Within HSE, Cl_S in free-standing monolayer 2H-MoS2 under 4% biaxial tensile strain is found to have a most stable charge with Fermi level in mid gap of 1 e, a highest stable charge of 1 e and a lowest stable charge of 0.00 e.
Tricarbonyl(2,3-dimethylbutadiene)ruthenium adsorbed on a full inhibitor layer of acetic acid (bound by AcOH + OH* → C2H3O2* + H2O; 0.7 per nm²) on methylated amorphous SiO2 (a model of SiOCH), with 2.8 Si-CH3 and 1.4 OH per nm² (1.45 nm² cell) was studied in r2SCAN+rVV10 (remark: one patch of a glass that a learned potential made; the slab may have a lower form), where its shortest distance from the molecule's H to an inhibitor's O equals 2.36 Å, its height of the precursor's Ru above the undisturbed layer's top heavy atom equals 1.1 Å and its net Bader charge of the adsorbed molecule equals 0.01 e.
Within r2SCAN-D4/SMD//B3LYP-D4 with no outer waters, the aqueous conversion of [CeF3(H2O)3] (distorted octahedral, doublet) to [CeF3(H2O)4] (pentagonal bipyramidal, doublet) (balanced by liquid water) (remark: not checked against measurements; Ce's f orbital was held fixed, which can move it by several kJ/mol) is found to have a standard Gibbs energy change at 25 °C of 1.9 kJ/mol.
Within r2SCAN+rVV10, the band of the bend of OH bonded to two Al (the higher in wavenumber of 2 such; 2 modes per cell) at the reacting site after the step O-H* + HfCl4 → O-HfCl3* + HCl on hydroxylated α-Al2O3(0001), with 15.3 bridging OH per nm² (1.4 nm² cell) (remark: such values missed their lab check in r2SCAN+rVV10; the product may have lower forms) is found to have a harmonic wavenumber of the band's lowest mode of 931 cm-1, a harmonic wavenumber of the band's highest mode of 940 cm-1, a harmonic wavenumber (as seen by a field normal to the surface) of 938 cm-1 and a harmonic wavenumber (as seen by a field parallel to the surface) of 933 cm-1.